With r2SCAN+rVV10, we obtain for Tl₂Ge₂Se₅ [No. 15] a maximum eigenvalue of the hole effective-mass tensor of 1.98 m_e, a vertical energy spacing from the valence band edge to the next band below of 0.17 eV, a closest approach in energy of the next band to the lowest conduction band in the vicinity of the CBM of 0.05 eV, a closest approach in energy of the top valence band to the next lower band around the VBM of 0.02 eV, a magnitude of the exchange splitting of the conduction band edge of 0.00 eV and a magnitude of the exchange splitting of the valence band edge of 0.00 eV.